Simulation summary

compound & symmetry & functional & remark & result \\
\hline
orthorhombic ZrWMo & Imma & DFT (r2SCAN) & metallic, and in good metals electrons carry most of the heat & Pugh's ratio B/G 2.75; longitudinal elastic wave velocity (vl) 5.28 km s⁻¹; transverse sound velocity 2.61 km s⁻¹; Debye velocity 2.93 km s⁻¹; Debye temperature 331 K; lower limit of lattice thermal conductivity 0.84 W m-1 K-1 \\
Cu8Si & I4/mmm & DFT (r2SCAN) & - & atomic volume 11.5 Å³/atom \\